We ran DFT-HSE06 on an N vacancy near the interface of SiO2 on the polar faces of GaN (3.9 Å into the GaN from interface 1, the Ga face, (0001), of GaN against SiO2, at a site bonded to 4 Ga) (remark: one site in one model; a metastable level; not converged with the cell's size; this method missed its lab check) and found that its vertical level above valence band of GaN (charge +3 to +2) is 1.52 eV, its relaxation energy after the vertical transition (charge +3 to +2) is 0.95 eV, its vertical level above valence band of GaN (charge +2 to +3) is -0.34 eV, its relaxation energy after the vertical transition (charge +2 to +3) is 0.91 eV and its mass-weighted displacement ΔQ between the charge states (+3/+2) is 4.1 amu^½ Å.